compound; system; method; remark; result
clean a-HfO2 surface; "tricarbonyl(trimethylenemethane)ruthenium adsorbed on a full inhibitor layer of butanethiol (bound by BuSH → C4H9S* + H*; 0.8 per nm²), 1.19 nm² cell, gas at 10 Pa"; transition-state theory on optB88-vdW//r2SCAN+rVV10; "not checked against measurements; one patch of a glass that a learned potential made; with estimated vibrations"; log₁₀ of the equilibrium fractional surface coverage of the undissociated molecule at 250 °C, reactions excluded -1.5
clean Ru(0001) surface; "reaction Ru(tmm)(CO)3 → C7H5O3Ru* + H* (by C-H scission; Ru(tmm)(CO)3 = tricarbonyl(trimethylenemethane)ruthenium) at a full inhibitor layer of 1-octanethiol (bound by OctSH → C8H17S* + ½ H2; 5.7 per nm²), 1.57 nm² cell, gas at 10 Pa"; transition-state theory on r2SCAN+rVV10; "not checked against measurements; from a constrained structure, not a true saddle; the final products' energy is unknown; the inhibitors move aside, over an unknown barrier; with estimated vibrations"; "base-10 logarithm of the per-site net rate in s⁻¹ at 150 °C, assuming no competing reactions -57.0; base-10 logarithm of the per-site net rate in s⁻¹ at 250 °C, assuming no competing reactions -46.3; base-10 logarithm of the per-site net rate in s⁻¹ at 350 °C, assuming no competing reactions -39.1"
clean W(110) surface; "reaction HfCl4 → HfCl3* + Cl* at a full inhibitor layer of (dimethylamino)dimethyl(3,3,3-trifluoropropyl)silane (bound by SiMe2(C2H4CF3)(NMe2) → SiC6H13NF3* + CH3*; 1.3 per nm²), less one molecule per cell,, 1.48 nm² cell, gas at 10 Pa"; transition-state theory on optB88-vdW//r2SCAN+rVV10; "not checked against measurements; with estimated vibrations"; log10(k/s⁻¹) from the adsorbed state at 250 °C 10.4
amorphous SiO2 with 4.1 OH/nm²; "reaction O-H* + Ru(EtCp)2 → O-Ru(EtCp)* + EtCpH (Ru(EtCp)2 = bis(ethylcyclopentadienyl)ruthenium) at a full inhibitor layer of 1,3-diisopropylimidazol-2-ylidene (bound by IiPr + H* → C9H17N2*; 0.7 per nm²), 1.45 nm² cell, gas at 10 Pa"; transition-state theory on rev-vdW-DF2//r2SCAN+rVV10; "not checked against measurements; one patch of a glass that a learned potential made; the slab has a lower form; with estimated vibrations"; log10(k_des/s⁻¹) of the gaseous product at 250 °C 2.2
clean Mo(110) surface; full inhibitor layer of pinacolborane (bound by HBpin → BC6H12O2* + ½ H2), 1.54 nm² cell, 2.6 molecules per nm²; r2SCAN+rVV10; -; widest opening diameter 1.2 angstrom
clean (100)-oriented TiN surface; "RuO4 adsorbed on a full inhibitor layer of benzaldehyde (bound by benzaldehyde → benzaldehyde*; 2.2 per nm²), 1.78 nm² cell"; transition-state theory on optB88-vdW//r2SCAN+rVV10; "not checked against measurements; its electronic state is in doubt; with estimated vibrations"; "Arrhenius activation energy E_a,des for desorption of the intact molecule, T = 250 °C 5.77 eV; log10(k_des/s⁻¹) for molecular desorption at 150 °C -50.9; log10(k_des/s⁻¹) for molecular desorption at 250 °C -37.8; log10(k_des/s⁻¹) for molecular desorption at 350 °C -28.9"
amorphous Si3N4 film surface with NH2 and NH site densities of 4.3 and 4.3 nm⁻², respectively; (1,3-cyclohexadiene)(methylcyclopentadienyl)iridium adsorbed, 1.16 nm² cell; transition-state theory on r2SCAN+rVV10; "not checked against measurements; one patch of a glass that a learned potential made; the slab has a lower form"; "Arrhenius activation energy E_a,des for desorption of the intact molecule, T = 250 °C 0.83 eV; base-10 logarithm of the Arrhenius A factor for non-dissociative desorption in s⁻¹ at 250 °C 18.2; log10(k_des/s⁻¹) for molecular desorption at 150 °C 8.3; log10(k_des/s⁻¹) for molecular desorption at 250 °C 10.2; log10(k_des/s⁻¹) for molecular desorption at 350 °C 11.4; log10(k_des/s⁻¹) for molecular desorption at 450 °C 12.3"
bare Cu(111); reaction Ru(PhEt)(Et-chd) → Ru(PhEt)* + Et-chd* (Ru(PhEt)(Et-chd) = (1-ethyl-1,4-cyclohexadiene)(ethylbenzene)ruthenium), 1.48 nm² cell; optB88-vdW//r2SCAN+rVV10; "r2SCAN+rVV10 missed its lab check on barriers; a higher saddle may lie on the way; its electronic state is in doubt; the path was followed in a higher electronic state; the saddle covers only part of the step; the saddle may be that of another motion"; "E_a from the adsorbed state 0.93 eV; energy of the transition state with respect to the separated reactants -0.18 eV"